{"formula": "atomic O on the Al-terminated θ-CuAl2(001) surface", "case": "1.4 O atoms/nm², most stable site", "xc": "RPBE on rescaled rev-vdW-DF2 geometries", "remark": "the same calculation in rev-vdW-DF2 missed its lab check on pure metals", "E_ads(O) vs. H2O(g) − H2(g) (exothermic if < 0) [eV]": -1.68}
{"formula": "atomic S on the Ir(111) surface", "case": "1.7 S atoms/nm², most stable site", "xc": "RPBE on rescaled rev-vdW-DF2 geometries", "remark": "the same calculation in rev-vdW-DF2 missed its lab check on pure metals", "E_ads(S) vs. H2S(g) − H2(g) (exothermic if < 0) [eV]": -1.84}
{"formula": "one H2O molecule on free-standing monolayer h-BN with a triangular nine-atom hole (six B and three N) whose 9 rim atoms each carry one H", "xc": "RPBE-D3(0) on r²SCAN+rVV10 geometries", "remark": "r2SCAN+rVV10 missed its lab check on the few such cases measured", "adsorption energy (in its physisorption well on the way in, negative if bound) [eV]": -0.480, "relative energy ΔE at the minimum within the pore (free-gas reference) [eV]": -0.48, "adsorption energy (in its physisorption well on the way out, negative if bound) [eV]": -0.390}
{"formula": "AlMe3 adsorbed on Si0.5Ge0.5(100)-(2×1), with one Cl on each dimer atom", "case": "adsorbed without dissociation, 0.82/nm²", "xc": "HSE06-D3//r²SCAN+rVV10", "remark": "not checked against measurements; one random arrangement of the alloy; at best metastable, as a reacted form is lower in r2SCAN+rVV10", "adsorption energy relative to ½ Al2Me6 [eV]": 0.05}
{"formula": "F(ads) on the (Al,Rh)-terminated (110) face of RhAl", "case": "F at its most stable site, 1.3 atoms/nm²", "xc": "BEEF-vdW on rescaled rev-vdW-DF2 geometries", "remark": "the same calculation in rev-vdW-DF2 missed its lab check on pure metals; has an imaginary mode, so a lower structure may lie near", "adsorption energy (F taken from gaseous HF minus ½ H2, negative if exothermic) [eV]": -0.99}
{"formula": "AlMe3 adsorbed on the bare niobium (110) surface", "case": "adsorbed without dissociation, 0.81/nm²", "xc": "vdW-DF2", "remark": "the same calculation in r2SCAN+rVV10 missed its lab check; at best metastable, as a reacted form is lower in r2SCAN+rVV10", "adsorption energy relative to ½ Al2Me6 [eV]": -0.59}
{"formula": "atomic O on the Al(111) surface", "case": "2.0 O atoms/nm², most stable site", "xc": "r²SCAN+rVV10 on rescaled rev-vdW-DF2 geometries", "remark": "the same calculation in rev-vdW-DF2 missed its lab check on pure metals", "E_ads(O) vs. H2O(g) − H2(g) (exothermic if < 0) [eV]": -2.18}
{"formula": "AlMe3 adsorbed on hydroxylated MgO(111), with 13.1 bridging OH per nm²", "case": "adsorbed without dissociation, 1.09/nm²", "xc": "RPBE-D3//r²SCAN+rVV10", "remark": "not checked against measurements", "adsorption energy relative to ½ Al2Me6 [eV]": -1.29}
{"formula": "AlMe3 adsorbed on GaN(0001), with three F for every four top Ga atoms", "case": "coverage 0.95 per nm², intact", "xc": "RPBE-D3//r²SCAN+rVV10", "remark": "not checked against measurements; the slab has an unscreened polarization field; at best metastable, as a reacted form is lower in r2SCAN+rVV10; a bond of the surface opens", "adsorption energy relative to ½ Al2Me6 [eV]": -2.53}
{"formula": "atomic O on the Si-terminated MnP-type RhSi(011) surface", "case": "axes b < a < c, 1.3 O atoms/nm², most stable site", "xc": "rev-vdW-DF2", "remark": "this method missed its lab check on pure metals", "E_ads(O) vs. H2O(g) − H2(g) (exothermic if < 0) [eV]": 0.11}
{"formula": "AlMe3 adsorbed on Ru(0001), with a quarter layer of O in hcp hollows (2×2)", "case": "adsorbed without dissociation, 0.99/nm²", "xc": "r²SCAN+rVV10", "remark": "not checked against measurements; partly dissociated, with a bond stretched by over 18%; at best metastable, as a reacted form is lower in r2SCAN+rVV10", "adsorption energy relative to ½ Al2Me6 [eV]": -1.27}
{"formula": "S(ads) on the (Al,Ni)-terminated (110) face of NiAl", "case": "S at its most stable site, 1.4 atoms/nm²", "xc": "BEEF-vdW on rescaled rev-vdW-DF2 geometries", "remark": "the same calculation in rev-vdW-DF2 missed its lab check on pure metals", "E_ads(S) vs. H2S(g) − H2(g) (exothermic if < 0) [eV]": -1.52}
{"formula": "AlMe2Cl adsorbed on AlN(10-10), with one F on each top Al and one H on each top N", "case": "adsorbed without dissociation, 1.08/nm²", "xc": "r²SCAN+rVV10", "remark": "not checked against measurements", "E_ads (vs. ½ [AlMe2Cl]2) [eV]": -0.46}
{"formula": "O(ads) on the (Co,Si)-terminated (100) face of CoSi", "case": "O at its most stable site, 1.3 atoms/nm²", "xc": "rev-vdW-DF2", "remark": "this method missed its lab check on pure metals; the clean slab may be magnetic", "E_ads(O) vs. H2O(g) − H2(g) (exothermic if < 0) [eV]": -0.49}
{"formula": "AlMe3 adsorbed on the bare silver (111) surface", "case": "adsorbed without dissociation, 0.87/nm²", "xc": "r²SCAN+rVV10", "remark": "this method missed its lab check", "adsorption energy relative to ½ Al2Me6 [eV]": -0.35}
{"formula": "AlMe2Cl adsorbed on diamond(100)-(2×1), with one H on each dimer atom", "case": "coverage 0.99 per nm², intact", "xc": "ωB97M-V//r²SCAN+rVV10", "remark": "not checked against measurements", "E_ads (vs. ½ [AlMe2Cl]2) [eV]": 0.15}